Within GGA-PBEsol, Au on Ag's site at the 1/2⟨110⟩ edge dislocation in Ag (space group Fm-3m) (Burgers vector 1/2⟨110⟩, line along ⟨112⟩, glide plane (111), one defect per 9.9 Å of line) is found to have a shortest bond length of Au at the dislocation core of 2.73 Å, a Löwdin charge on Au at the dislocation core of 0.09 e, a distance from the dislocation core center to the most stable site of 5.5 Å and an excess Voronoi volume of the lowest-energy site, evaluated in the undecorated dislocation core of -2.0 %.
Au substituting for Ga at the Ga core of an intrinsic (vacancy-type) Frank partial in gallium monoarsenide (space group F-43m) (partial with b = 1/3⟨111⟩ bounding a (111) stacking fault, ξ ∥ ⟨110⟩, lowest-energy core of those found, 1 defect per 16.0 Å of line length) was studied in r²SCAN, where its shortest interatomic distance from Au in the bulk crystal (charge state -1) equals 2.49 Å, its Lowdin charge of Au, bulk defect in charge state -1 equals 0.67 e and its Hirshfeld μ(Au), bulk site, charge state -1 equals 0.20 Bohr magnetons.